Calculated properties

monoclinic zirconium(IV) oxide, Nb–vacancy complex (Nb_Zr–Vac_Zr), charge state -3 by r²SCAN → O Bader charge (one atom, 3.9 Å from the defect center) -1.35 e, O Bader charge (one atom, 4.0 Å from the defect center) -1.30 e, Zr Bader charge (one atom, 4.3 Å from the defect center) 2.63 e, Zr Bader charge (one atom, 4.5 Å from the defect center) 2.66 e
bare monoclinic HfO2(001), surface O atom (bonded to H and 2 Hf; level with the adsorbate-free surface's top heavy atom) beside reacted hexafluoroacetylacetone (enol) (split into C5HF6O2 (on Hf and O) and H (on O)), coverage 0.95 per nm² by r2SCAN on r2SCAN+rVV10 geometries (remark: the surface is metastable, as it has a lower form; other products may be lower) → Bader atomic charge q(O) in the electronic ground state -1.33 e, Bader charge on core-ionised O, counting the hole's positive charge -0.81 e
bare amorphous Al2O3, O atom (in CH3O; bonded to C, and to Al of the surface; accepting an H bond from O) of reacted MeOH (split into CH3O (on Al) and H (on O)), coverage 0.90 per nm² by r2SCAN on r2SCAN+rVV10 geometries (remark: one small patch, and a learned potential made the glass; other products may be lower) → Bader atomic charge q(O) in the electronic ground state -1.37 e, Bader charge on core-ionised O, counting the hole's positive charge -0.76 e, increase in the adsorbate's Bader electron population with the core hole (an overestimate of the charge transfer) 0.17